[rVV10] CaITeTl (R3m), point defect I_i[0], 28-atom supercell, referenced to the pure elements: defect formation energy = 0.60 eV
[PET-OMat-S (machine-learned potential)] Pd5Au2Sb (I4/mmm): K0 = 147 GPa
[r2SCAN+D3(BJ)-ATM] BaSb (P-62m), point defect V_Ba[0] (site 2 of 2), 36-atom supercell (remark: doubtful: the moment doesn't fit the electron count, so bands are partly filled on this k-mesh): net μ_spin per cell = 0.567 μB, maximum local spin moment = 0.171 μB
[r2SCAN+D3(BJ)-ATM] ordered LaSe0.5S0.5 (P4/mmm): average volume per atom = 26.7 Å³/atom
[LDA] MoVPtWSe8 (P2): near-Fermi-level density of states (DOS, window half-width ≈ 0.4 eV) = 0.480 states/eV per atom
[r2SCAN+D3(BJ)-ATM] Y2Pd2Ga (P4/mbm), (101) surface, 11.5 Å film (remark: doubtful: it includes the strain energy of another functional's geometry): surface formation energy = 1.42 J m-2
[HSE06] Ba3Bi4Sc2 (C2/m), (1 1 0) slab, 13.8 Å thick: ionization energy = 3.65 eV
[r2SCAN+rVV10] SrCuCrAs2 (I-4m2): near-Fermi-level density of states (DOS, window half-width ≈ 0.2 eV) = 0.379 states/eV per atom, spin polarization near EF = 99.10 %, maximum local spin moment = 3.185 μB
[r2SCAN] GeHfPd (P6_3mc): near-Fermi-level density of states (DOS, window half-width ≈ 0.4 eV) = 0.238 states/eV per atom
[r2SCAN] BiIn3Te6 (P2_1/m) (remark: doubtful: it includes the strain energy of another functional's geometry): formation energy = -0.32 eV/atom
[PET-MAD-S 1.6 (machine-learned potential)] Br2Cl2Cs2Pb (I4/mmm): average volume per atom = 41.4 Å³/atom
[PET-MAD-S 1.6 (machine-learned potential)] ordered Mg0.4Cd0.6S0.2Te0.8 (R3m): arithmetic mean of the Voigt and Reuss shear moduli = 13.25 GPa, polycrystalline Young's modulus (Hill) = 35.82 GPa, second-order elastic constant C11 = 61.06 GPa, second-order elastic constant C12 = 30.19 GPa, second-order elastic constant C13 = 27.14 GPa, second-order elastic constant C33 = 71.12 GPa
[HSE06] ordered CdSe0.75Te0.25 (Pm), point defect Cl_Se (site 3 of 3), 1 of 12 replaced: theoretical maximum bandgap in the neighbourhood of the Fermi energy = 1.127 eV, theoretical gap between the highest occupied and lowest unoccupied levels = 0.000 eV
[OFR2] BiSb2Sc4 (I-42d), point defect H_i[0], 28-atom supercell: near-Fermi-level density of states (DOS, window half-width ≈ 0.4 eV) = 0.907 states/eV per atom
[r2SCAN] B2 YZn, point defect Al_Zn, 1 of 16 replaced: near-Fermi-level density of states (DOS, window half-width ≈ 0.4 eV) = 0.759 states/eV per atom
[PBEsol+DMFT] WCoGe2Si2 (P4/mmm), Ga substituting for Si, 25% Ga: max. long-lived d moment (PM state) = 0.102 μB, max. d-shell μ_inst = 1.366 μB